First-principles data

| Formula | Symmetry | System | Functional | Remark | Result |
|---|---|---|---|---|---|
| WRu5 | P-62m | (10-10) slab, slab thickness = 16.3 Å | HSE12s | - | electronic density of states near the Fermi level (within about 0.2 eV) 0.786 states/eV per atom |
| Ca2RhIn3 | P63/mmc | (10-10) slab, slab thickness = 15.3 Å | DFT-HSE06 | - | electronic density of states near the Fermi level (within about 0.2 eV) 0.444 states/eV per atom |
| DySe | - | (001) film, about 12 Å thick, with Y for the outermost Dy | DFT-PBEsol | - | electronic density of states near the Fermi level (within about 0.2 eV) 2.000 states/eV per atom; near-EF spin polarization -78.07 %; highest spin moment of any atom 4.476 μB |
| NiCu5 | C2/m | (100) slab, slab thickness = 11.3 Å | DFT (LDA) | - | electronic density of states near the Fermi level (within about 0.2 eV) 0.467 states/eV per atom |
| Pt7Ag5 | P2/m | (100) slab, slab thickness = 11.9 Å | DFT-PBEsol | - | electronic density of states near the Fermi level (within about 0.2 eV) 0.890 states/eV per atom |
| HfTiCu | P4/nmm | (100) surface, 7.6 Å film | HSEsol | - | electronic density of states near the Fermi level (within about 0.2 eV) 0.584 states/eV per atom |
| CoNiGe | P-62m | (10-10) slab, slab thickness = 17.1 Å | DFT-r2SCAN | - | electronic density of states near the Fermi level (within about 0.2 eV) 0.645 states/eV per atom; near-EF spin polarization -41.24 %; highest spin moment of any atom 1.698 μB |
| Ba2SrCa | F-43m | (110) slab, slab thickness = 16.6 Å | DFT-HSE06 | doubtful | electronic density of states near the Fermi level (within about 0.2 eV) 1.247 states/eV per atom |
| Ca3Mg2Ga | Cmmm | (010) slab, slab thickness = 16.1 Å | r2SCAN+SOC | - | electronic density of states near the Fermi level (within about 0.2 eV) 0.635 states/eV per atom |
| VWGeSi3 | P4mm | - | r2SCAN+SOC | - | electronic density of states near the Fermi level (within about 0.2 eV) 0.308 states/eV per atom |
| AsTe2 | P-3m1 | (10-11) slab, slab thickness = 15.0 Å | DFT-PBEsol | doubtful | electronic density of states near the Fermi level (within about 0.2 eV) 0.492 states/eV per atom |
| SrCuPtGe2 | I-4m2 | - | optB86b-vdW | - | electronic density of states near the Fermi level (within about 0.2 eV) 0.487 states/eV per atom |
| La2Cu2Ga | Immm | (100) slab, slab thickness = 8.6 Å | DFT-r2SCAN | - | electronic density of states near the Fermi level (within about 0.2 eV) 0.794 states/eV per atom |
| LaCuIn | P-62m | - | r2SCAN+SOC | - | electronic density of states near the Fermi level (within about 0.2 eV) 0.571 states/eV per atom |
| V11Ir | Immm | (001) surface, 18.7 Å film | DFT-r2SCAN | - | electronic density of states near the Fermi level (within about 0.2 eV) 1.158 states/eV per atom |
| Ni6AuZn5 | P2/m | (001) slab, slab thickness = 18.7 Å | vdW-DF-cx | - | electronic density of states near the Fermi level (within about 0.2 eV) 0.437 states/eV per atom |